r2SCAN gives an O atom (bonded to 1 In and 2 Ga; 2.98 Å from the defect) at an O vacancy holding two H (charge 0; as two H on metals; the missing O was bonded to 1 In, 1 Ga and 1 Zn; nearest metals Ga at 2.0 Å, Zn at 2.2 Å, In at 2.2 Å, Ga at 3.0 Å and Zn at 3.7 Å) in amorphous InGaZnO4 of low density (4.75 g/cm³) (remark: such values missed their lab check; a learned potential made the glass) a ¹⁷O quadrupole coupling constant (C_Q) of 5.03 MHz and an EFG asymmetry parameter η of 0.75.